Computed values

TlSnS2 [P-3m1] by isotropic Eliashberg theory in PBEsol => superconducting temperature by isotropic Eliashberg theory 10.6 K
PaRh6As4 [P-6m2] by isotropic Eliashberg theory in PBEsol => superconducting temperature by isotropic Eliashberg theory 1.8 K
SrPd2As2 [I4/mmm] by isotropic Eliashberg theory in PBEsol => superconducting temperature by isotropic Eliashberg theory 1.6 K; vs experimental value: superconducting temperature = 0.92 K (ThCr2Si2 type, collapsed tetragonal)
Ni2ZrAl [Fm-3m] by isotropic Eliashberg theory in PBEsol => superconducting temperature by isotropic Eliashberg theory 5.3 K
CsRhAuAs [P4/nmm] by isotropic Eliashberg theory in PBEsol => superconducting temperature by isotropic Eliashberg theory 0.0 K